Calculated properties

clean Cu(111) surface after addition of 1.5 I/nm², recoil ejection of I from the surface, kick along the outward normal to the I atom, which has 3 I-Cu bonds to the surface and is outermost, 0.66 nm² cell at 0 K by r2SCAN molecular dynamics (remark: not checked against measurements) -> estimated outward kinetic energy of the ejected I atom after a recoil of 3.231 eV 0.16 eV, estimated outward kinetic energy of the ejected I atom after a recoil of 4.349 eV 1.31 eV